DFT results

TASK run on O-vacancy defect near the interface between SiO2 and GaN(1-100), at a depth of 5.4 Å in amorphous SiO2 from interface 2, 2-fold coordinated by Si (remark: one site in one model; the same calculation in HSE06 missed its lab check) finished: transition level above valence band of GaN (+2/0) = 0.34 eV
HISS run on H interstitial near the interface of pseudomorphic Al0.25Ga0.75N with GaN(0001), in GaN, 2.7 Å from the Ga-face GaN(0001)/Al0.25Ga0.75N interface (no. 1), bonded to 1 N for q = +1 and 3 Ga for q = -1 (remark: one site in one model; one charge is only metastable; its depth differs with its charge; the same calculation in HSE06 missed its lab check) finished: transition level above valence band of GaN (+1/0) = 4.30 eV
r2SCAN run on Ga vacancy near the interface of Al2O3 on GaN(0001), d = 3.4 Å from interface 1 into GaN, (0001) Ga-face of GaN abutting Al2O3, NN: 4 N (remark: one site in one model; one charge is only metastable; the defect moves or rebonds away from this site; includes a wider rearrangement of the stack; not converged with the cell's size; the same calculation in HSE06 missed its lab check) finished: transition level above valence band of GaN (+4/+3) = -0.12 eV, transition level above valence band of GaN (+2/+1) = 2.46 eV
HSE06 run on Si dangling bond (backed by three N) with P in place of the Si near the interface of Si3N4 on the polar faces of GaN, 1.0 Å inside the a-Si3N4 layer, measured from interface 2 with the N-face (000-1) of GaN (remark: one site in one model; one charge is only metastable; the glass itself may hold the carrier; this method missed its lab check) finished: transition level above valence band of GaN (-1/-2) = 3.99 eV